Simulation summary

1. AlB2-type NbB₂ (101̄1) surface [P6/mmm], 4.2 Å film: r2SCAN workfunction 4.56 eV [measured: NbB2 (P6/mmm): work function = 4.07 eV (298 K)]